## ZnB9N [R-3m], (0001) surface, Zn-terminated, with 3 B beneath, from the bulk band edges
r2SCAN results
IP: 5.0 eV